Gd2NBi in P4/nmm was studied in SevenNet-l3i5 (machine-learned potential), where its volume equals 23.9 Å³ per atom.

CrCu3 in I4/mmm was studied in PET-OMat-S (machine-learned potential), where its volume equals 12.6 Å³ per atom.